Compound  Symmetry  System  Functional  Remark  Result  measured
Ta8Ag  I4/mmm  -  optB86b-vdW  -  DOS near EF (about ±0.2 eV) 0.894 states/eV per atom  -
Ga4AlSb5  I-4  (100) surface, 14.5 Å film  DFT (r2SCAN)  -  calculated band-gap energy 0.8 eV  Al0.2Ga0.8Sb (alloy, F-43m): band gap = 0.94 eV (300 K, cast ingot, p-type 8.6e17 to 2.8e18 cm-3, optical)
LaCu2F6  C2/m  (110) surface, 3.7 Å film  WC  -  IP 5.5 eV  -
ZrWMoN2  Cc  neutral boron at an interstitial site, relative to the pure elements, supercell of 30 atoms  DFT (r2SCAN)  -  formation energy E_f 0.5 eV  -
Ta2GaC MAX phase  -  rhenium at the tantalum position, 1 out of 16  DFT (LDA)  -  DOS near EF (about ±0.4 eV) 0.382 states/eV per atom  -
MoIr3O8  R-3  -  SCAN  -  DOS near EF (about ±0.4 eV) 0.348 states/eV per atom  -
Sc5Si3  P63/mcm  rhodium at the scandium position (8-fold site), 1 out of 20  PET-OMat-S (machine-learned potential)  -  substitutional energy 0.2 eV  -
TiPdNi2Ge2  P4mm  arsenic at the germanium position (next to 4 Ni, 4 Pd and 1 Ti), 1 out of 8  optB88-vdW  -  DOS near EF (about ±0.4 eV) 0.912 states/eV per atom; electron spin polarization in an energy window around EF -1.23 %; M_tot per cell 0.881 μB; max. atomic spin moment ms 0.106 μB  -
Y3Ni7Ge4  C2/m  -  DFT-PBEsol  -  DOS near EF (about ±0.4 eV) 0.691 states/eV per atom  -
C54-TiSi2  -  -  v2-sregTM  -  DOS near EF (about ±0.4 eV) 0.356 states/eV per atom  -
Ba2Pt4NiGe3  P-4m2  neutral antisite nickel on the germanium sublattice (4-fold site), periodic cell with 30 atoms  hybrid DFT (HSE06)  -  DOS near EF (about ±0.4 eV) 0.467 states/eV per atom  -
NiAs-type AlAs  -  bismuth at the aluminum position, 12.5% Bi-doped  DFT (r2SCAN)  -  DOS near EF (about ±0.4 eV) 0.180 states/eV per atom  -
La4CSe3  P2/c  -  hybrid DFT (HSE06)  doubtful: it includes the strain energy of another functional's geometry  E_f -1.7 eV/atom  -
BaMg2Ag2Ga2  R-3m  (10-11) surface, d_slab = 7.8 Å  DFT-PBEsol  -  vacuum work function 3.8 eV  -
Sr5Au2Ga  Fmmm  neutral Sr vacancy (9-fold site), 32-atom cell  r2SCAN+D3(BJ)-ATM  -  DOS near EF (about ±0.4 eV) 0.690 states/eV per atom  -
Ca2ScPd3As4  P-4m2  neutral vacant palladium site (8-fold site), relative to the pure elements, supercell of 40 atoms  optB88-vdW  doubtful: it includes the strain energy of another functional's geometry  formation energy E_f 1.4 eV  -
ZrNi2Si3  C2/m  zinc at the silicon position (5-fold site), 1 out of 24  DFT-PBEsol  -  DOS near EF (about ±0.4 eV) 0.400 states/eV per atom  -
Ti2Pt9Zn  P4/mmm  neutral vacant platinum site (site 2 of 4), relative to the pure elements, supercell of 24 atoms  PET-MAD-S 1.6 (machine-learned potential)  -  formation energy E_f 1.9 eV  -
Pd3AgCu4In4  P3m1  -  TASK  -  DOS near EF (about ±0.4 eV) 0.300 states/eV per atom  -
ordered In0.5Ga0.5P0.5As0.5  P-4m2  neutral antisite arsenic on the phosphorus sublattice (next to 4 Ga), relative to the pure elements, supercell of 32 atoms  hybrid DFT (HSE06)  -  formation energy E_f 0.0 eV  -
MgSi2O5  Cmcm  (001) surface, d_slab = 4.8 Å  DFT-PBEsol  -  surface energy γ 1.1 J/m2  -
Cd5ZnS3Te3  Cm  neutral antisite tellurium on the cadmium sublattice (site 4 of 5), periodic cell with 36 atoms  DFT (r2SCAN)  -  average outward displacement of the defect's nearest neighbors 0.152 Å; maximum atomic displacement in the host lattice 0.333 Å  -
TaMnFeSn  F-43m  -  MS1  -  hole effective mass mh* harmonically averaged over directions 0.574 m_0  -
MgZrRhIn  F-43m  (110) surface, d_slab = 11.6 Å  hybrid DFT (HSE06)  -  calculated band-gap energy 0.0 eV  -